{"formula": "AlAuPdMg₂", "sg": "C2/c", "xc": "WC", "remark": "doubtful: it includes the strain energy of another functional's geometry", "energy of mixing from Mg2Pd2Al and Mg2Au2Al in the Immm structure [meV/atom]": -15.67}